Simulation summary

r²SCAN with half a core hole run on non-crystalline In–Ga–Zn oxide with [In]:[Ga]:[Zn] = 2:3:1, O atom (neighbours In at 2.08 Å (which has 6 O), In at 2.13 Å (5 O), In at 2.14 Å (6 O)), defect-free, quenched sample 1, 1 eV broadening, energy scale calibrated to ZnO's measured peak (remark: not checked against measurements; a learned potential made the glass) finished: absolute height of the 1st of 3 peaks in the oxygen K-edge absorption spectrum = 0.96 Mb, X-ray absorption cross-section σ at the 2nd of 3 O K-edge peaks = 0.76 Mb, O K-edge XANES peak cross-section (peak 3 of 3) = 0.77 Mb
HSE06 ΔSCF on r²SCAN+rVV10 geometries run on dehydrated a-SiO₂ surface carrying free OH groups (1.4 per nm²) alongside strained, exposed Si atoms, N atom (bonded to 2 C and Sn, and to Si of the surface; one of 2 alike) of intact adsorbed Sn(NMe2)4, coverage 0.69 per nm² (remark: its lab check passed, but had no case like this; one small patch, and a learned potential made the glass; the surface is metastable, as it has a lower form) finished: binding energy E_b of the nitrogen 1s level with respect to the vacuum level of the surface without adsorbates (calibrated to one measured line) = 405.17 eV
r²SCAN+rVV10 run on β-Si₃N₄(0001) with NH₂ and NH coverages of 6.0 and 6.0 nm⁻², band of the scissor of NH2 bonded to Si (one mode per cell) at the reacting site after the step N-H* + HfCl4 → N-HfCl3* + HCl, 1.5 nm² cell (remark: such values missed their lab check in r2SCAN+rVV10; the product may have lower forms) finished: harmonic wavenumber = 1555 cm-1, harmonic frequency ω of the deuterated analog (D for H) = 1171 cm-1
RPBE on r²SCAN geometries run on diniobium nitride (Nb₂N) in P3̄1m, no. 162, dissolved Li, rich limits set by the pure elements or spontaneous vacancies, ignoring other compounds (remark: not checked against measurements) finished: activation energy for interstitial diffusion at equilibrium under Nb-rich conditions, referenced to the most stable site = 3.90 eV, activation energy for interstitial diffusion at equilibrium under N-rich conditions, referenced to the most stable site = 5.12 eV
HISS run on C in Fd-3m, Ag on C's site, net spin 1 μB at charge +2 and 2 μB at charge +1 (remark: the spin is unsure; this method missed its lab check) finished: charge-state transition level (2+/+) referenced to the VBM = 0.50 eV, charge-state transition level (2+/+) under the CBM = 5.52 eV
r²SCAN+rVV10 run on polar o-phase (Pca21) Hf₀.₅Zr₀.₅O₂ (100) film with 6 layers of metal ions and vacuum on both sides, polar axis c, Hf and Zr in alternate planes, 1×2 cell, bare, doped with 2 Nd for Hf and 1 O vacancy per 51 Å² cell, dopants in the second cation layer at the face with the lower vacuum level before doping (remark: not checked against measurements; the doped film is only metastable) finished: layer-resolved mean bond-vector change on doping, cation layer 1 from the higher-E_vac face of the pristine film = 0.01 angstrom, layer-resolved mean bond-vector change on doping, cation layer 2 from the higher-E_vac face of the pristine film = 0.02 angstrom, layer-resolved mean bond-vector change on doping, cation layer 3 from the higher-E_vac face of the pristine film = 0.04 angstrom, layer-resolved mean bond-vector change on doping, cation layer 4 from the higher-E_vac face of the pristine film = 0.13 angstrom, layer-resolved mean bond-vector change on doping, cation layer 5 from the higher-E_vac face of the pristine film = 0.48 angstrom, layer-resolved mean bond-vector change on doping, cation layer 6 from the higher-E_vac face of the pristine film = 0.57 angstrom
LAK on r²SCAN geometries run on non-crystalline In–Ga–Zn oxide with [In]:[Ga]:[Zn] = 1:4:1, O atom (bonded to 1 In and 2 Ga; 2.49 Å from the defect) at interstitial H (charge +1; as a hydroxyl; nearest metals Ga at 2.3 Å, Zn at 2.3 Å, Ga at 2.4 Å, Ga at 2.5 Å and In at 2.8 Å) (remark: such values missed their lab check; a learned potential made the glass) finished: ¹⁷O quadrupole coupling constant (C_Q) = 4.87 MHz
HSE06 run on interstitial O atom near the interface of Al₂O₃ with Al₀.₂₅Ga₀.₇₅N(0001), 0.5 Å into the Al0.25Ga0.75N from interface 1, the Ga face, (0001), of Al0.25Ga0.75N against Al2O3, bonded to 1 Al + 3 Ga at charge +2, bonded to 1 Al + 2 Ga at charge -2 (remark: one site in one model; the defect moves or rebonds away from this site) finished: total spin moment in charge state +1 = 1 Bohr magnetons, shortest bond length of the O atom, to Al, charge state +1 = 1.794 angstrom, partial charge of the oxygen atom from intrinsic atomic orbitals, charge state +1 = -0.79 e, max. Hirshfeld spin per atom (N, q = +1) = 0.53 Bohr magnetons
optB88-vdW//rev-vdW-DF2 run on Si₂Cl₆* → 2 SiCl₃* on Si-terminated CoSi₂(111) with 16.1 nm⁻² of preadsorbed Si, 1.12 nm² cell (remark: the same calculation in rev-vdW-DF2 missed its lab check on clean surfaces' barriers; a lower path, on which other bonds change too, may exist; only an estimate, as no saddle converged; the clean surface's value is doubtful) finished: transition-state energy relative to that on the clean surface, both referenced to the gas phase = -0.19 eV
RPBE on rescaled r²SCAN geometries run on copper (Cu) in Fm3̄m, no. 225, cleavage through a sheet of P on Cu sites in the (100) plane, 3.92 P per nm² or 1 per 4 primitive cells of the plane, neutral cell, cut between atomic planes 1.79 Å apart (remark: not checked against measurements) finished: Griffith work of fracture after relaxation (both fracture surfaces together) = 2.09 J m⁻²
TASK run on interstitial H near the interface of SiO2 on Si(001) (model 2), 1.2 Å into the Si from interface 1, bonded to 2 Si at charge +1, bonded to 1 O at charge -1 (remark: one site in one model; the same calculation in HSE06 missed its lab check) finished: +1/0 CTL with respect to the VBM of Si = 0.36 eV
r²SCAN+rVV10//rev-vdW-DF2 run on reaction Cu(CH3C(O)CHC(CH2)O)(P(CH3)3)* → Cu(P(CH3)3)* + CH3C(O)CHC(CH2)O* on Al/Cu-terminated η2-CuAl(001) (axes b < c < a) (remark: the same calculation in rev-vdW-DF2 missed its lab check; a bond is so stretched that an adsorbate may be little more than its pieces) finished: forward barrier E_a,fwd, referenced to the adsorbed reactant = 0.20 eV
r²SCAN run on an extra S atom in amorphous Ti37Al27C36, mean over cells (remark: not checked against measurements; a cell of the glass isn't fully settled; the settled glass's own saddles weren't calculated, which makes the barrier unsure; a learned potential made the glass) finished: zero-point correction to the activation energy of permeation (from triplet S2 gas) = 0.02 eV
DD-PBE0 on HSE06 geometries run on ordered Hf₀.₅Zr₀.₅O₂ in Pc, no. 7, C–C complex (C(O)–C(O)), polar orthorhombic phase, Hf and Zr in alternate (001) planes, charge +1, spin 1/2, on the O site with 2 Hf and 2 Zr at a mean 2.19 Å and the O site with 2 Hf and 2 Zr at a mean 2.19 Å, about C1 symmetry, nucleus: Zr with 6 O at 1.97 to 2.43 Å and 2 C at 2.28 to 2.32 Å, 2.28 Å from the atom with the most spin (remark: hardly checked against measurements for such a metal; this charge is never the stable one; much of the isotropic part may be the PAW potential's error; the isotropic part is numerically unsure by about 3 MHz; the orbital term is left out, and may be large; the isotropic part lacks core polarization) finished: isotropic hyperfine parameter a for zirconium-91 = 26.1 MHz
optB88-vdW//rev-vdW-DF2 run on HMe-amd adsorbed on Al/Cu-terminated θ-CuAl2(101), HMe-amd: N,N'-dimethylacetamidine (remark: the same calculation in rev-vdW-DF2 missed its lab check) finished: binding energy to the surface (negative if bound) = -1.54 eV, formation energy taking CH₄(g), NH₃(g) and H₂(g) as reference states = 2.95 eV
HSE06 run on hafnium silicate (HfSiO₄) in I4₁/amd, no. 141, B–Y complex (B(Si)–Y(Hf)), charge -1, spin 1/2, about Cs symmetry, nucleus: B with 4 O at 1.46 to 1.49 Å, part of the defect, 1.48 Å from the atom with the most spin (remark: in a test radical the isotropic part was over 25% off the all-electron value) finished: isotropic hyperfine parameter a for ¹¹B = -20.9 MHz, dipolar hyperfine coupling T of ¹¹B (A∥ = a_iso + 2T) = -2.94 MHz
HSE06-D3(BJ)//r²SCAN+rVV10 run on otherwise H-covered Si(110), reaction AsH2C(CH3)3(g) → AsHC(CH3)3* + H* (dissociative adsorption) at two top atoms that face each other across a trough (bare Si and bare Si), 1.25 nm² cell (remark: r2SCAN+rVV10 missed its lab check on barriers) finished: activation barrier relative to the start of the reaction pathway = 0.40 eV, transition-state energy relative to the separated reactants = -0.80 eV, reverse barrier = 2.05 eV
r²SCAN-D4//ωB97X-D3(BJ) run on the reactant complex of the gas-phase abstraction Rh(MeCp)(chd) + CH3 → Rh(cyclo[CH2CHCHCHCHCH])(MeCp) + CH4, doublet; chd: 1,3-cyclohexadiene (remark: not checked against measurements) finished: ΔH_298 with respect to the isolated reactants = -24.6 kJ/mol
optB86b-vdW on r²SCAN geometries run on trinickel silicide (Ni₃Si) in Pm3̄m, no. 221, vacancy-mediated W diffusion, on Ni's site, paired with a vacancy of Ni (remark: not checked against measurements) finished: vacancy–solute binding energy, positive for attraction = 0.20 eV
HISS + transition-state theory with a kT/h prefactor run on vacant N site close to the coherent, pseudomorphic Al₀.₅Ga₀.₅N/GaN(0001) interface, 1.0 Å into the Al0.5Ga0.5N from interface 1, the Ga face, (0001), of GaN against Al0.5Ga0.5N, total charge +2, reaction: H in the N vacancy → the vacancy + H on a nearby anion (remark: one path at one site in one model; not checked against measurements) finished: log10 of the forward rate constant (s⁻¹) from the ZPE-corrected barrier at 125 °C = -20.5, log10 of the forward rate constant (s⁻¹) from the ZPE-corrected barrier at 400 °C = -6.6
r²SCAN run on gallium nitride (GaN) in P6₃mc, no. 186, cleavage through a sheet of Sc on Ga sites in the (10-10) plane, wurtzite structure, 1.51 Sc per nm² or 1 per 4 primitive cells of the plane, neutral cell, cut between atomic planes 1.84 Å apart, with Ga and N outermost on both sides, with Sc on the relaxed surface after cleaving (remark: may be a surface state) finished: E_vac − E_HOMO for the surface with Sc = 4.93 eV
transition-state theory with Eckart tunneling on r²SCAN-D4//ωB97X-D3(BJ) run on the gas-phase protolysis TaF3I2 + HI → TaF2I3 + HF (remark: the same calculation in ωB97M-V missed its lab check on rates) finished: log10 of the high-pressure-limit rate constant (cm³ molecule⁻¹ s⁻¹) at 100 °C = -18.6, log10 of the high-pressure-limit rate constant (cm³ molecule⁻¹ s⁻¹) at 200 °C = -17.6, log10 of the high-pressure-limit rate constant (cm³ molecule⁻¹ s⁻¹) at 300 °C = -17.0, log10 of the high-pressure-limit rate constant (cm³ molecule⁻¹ s⁻¹) at 400 °C = -16.5
RPBE on r²SCAN geometries run on trimolybdenum silicide (Mo₃Si) in Pm3̄n, no. 223, vacancy-mediated Ru diffusion, on Mo's site, paired with a vacancy of Mo (remark: the same calculation in r2SCAN missed its lab check; an upper bound) finished: diffusion activation energy at constant vacancy concentration = 2.35 eV
r²SCAN ΔSCF on HSE06 geometries run on orthorhombic Hf0.5Zr0.5O2(100) on amorphous SiO2, Si atom (bonded to 4 O at 1.59 to 1.80 Å; 2.7 Å from the defect's centre; 4.5 Å into the amorphous SiO2 from the interface) at an O vacancy (charge +2; 5.7 Å into the amorphous SiO2 from the interface) in a stack (remark: atoms' shifts narrowly missed their lab check; one small model of the interface; the alloy is an ordered stand-in; includes a wider rearrangement of the stack; the frozen core made Si's shifts 12% too large in test molecules) finished: Si 2p binding energy shift with respect to the same atom without the defect = 1.26 eV